Simulation summary

1. Hg2Cd2SeTeS2 (No. 8): TM calculated energy gap 0.00 eV
2. CdAu2O4 (No. 88): MACE-MPA-0 (machine-learned potential) E_f -0.55 eV per atom
3. GaPd14Mn (No. 123): v2-sregTM near-Fermi-level density of states (DOS, window half-width ≈ 0.4 eV) 1.140 states/eV per atom, spin polarization near the Fermi level -0.96 %, largest local spin magnetic moment μ_spin 3.921 μB
4. In3Ga2P5 (Imm2), (100) surface, 8.0 Å film: WC calculated smallest direct gap 1.211 eV
5. Sc7Y3, (100) slab, thickness ≈ 8 Å, indexed as {110} in the underlying cubic cell, Hf substituted for the outermost Sc: rMS-RPBEl near-Fermi-level density of states (DOS, window half-width ≈ 0.2 eV) 1.654 states/eV per atom
6. (110)-oriented Rh2WMg surface (No. 123), 6.1 Å slab: LDA work function 4.65 eV
7. La4Ag3Cu (P4/mmm): PET-OMat-S (machine-learned potential) atomic volume 27.2 A^3/atom
8. Ir4Fe (No. 12), Fe-site Al, site fraction 1/6: MACE-MPA-0 (machine-learned potential) substitution energy E_sub -1.07 eV